Simulation summary

Task: estimate the r2SCAN meta-GGA result for an O atom (bonded to 1 In, 1 Ga and 2 Zn at 1.91 to 2.36 Å) in non-crystalline In–Ga–Zn oxide with [In]:[Ga]:[Zn] = 1:1:2 (quenched structure 3, no defects) (remark: such values missed their lab check; a learned potential made the glass; the sign means little, as η is near 1).
Answer: quadrupole coupling C_Q of ¹⁷O 3.43 MHz and field-gradient asymmetry η 0.94